Calculations on a SrSnO2(010) slab in #11 (6.6 Å slab) with HSE06@PBE yield an E_vac − E_CBM of 1.6 eV.
With r²SCAN, we obtain for a neutral Sn interstitial in CoSn2 (cobalt distannide) in #140 (24-site supercell, μ_Sn at the Sn-rich limit) (remark: doubtful: it includes the strain energy of another functional's geometry) a defect formation energy of 6.1 eV.
With HSE06@PBE, we obtain for a GeHfO4(010) slab in #11 (3.9 Å slab) an ionization potential of 9.0 eV.
With PBE, we obtain for vacancy-ordered double perovskite rubidium hexabromotellurate in #225 an average high-frequency dielectric constant of 3.740, an orientationally averaged refractive index in the long-wavelength limit of 1.934 and a signed birefringence (nε − nω) of 0.000.